Compound  Symmetry  Method  Result
Ga$_4$AuCuLa$_6$  I4/mmm, No. 139  DFT-r2SCAN  cell volume per atom 26.5 Å3/atom
Zn$_2$BeSe$_2$Te  P3m1, No. 156  LAK  ΔH$_f$ -0.75 eV per atom